Simulation summary

Crystal	Method	Specific interfacial energy [J/m²]
TaRh3 on AlGaN2(0001)	DFT-r2SCAN	2.05
interface between iridium monosilicide and zinc sulfide (001)	DFT-r2SCAN	1.86
interface between Ag₃Sn and cadmium sulfide (0001)	DFT-r2SCAN	0.57
interface between PdSn and diamond(110)	DFT-r2SCAN	4.39
interface between tantalum disilicide and silicon(100), with W segregated at the interface	DFT-r2SCAN	1.44
interface between YZn and zinc sulfide (001)	DFT-r2SCAN	-1.44
interface between erbium monosilicide and Ga₂AsP(001)	DFT-r2SCAN	-0.84
interface between titanium trialuminide and H-terminated diamond(110)	DFT-r2SCAN	0.84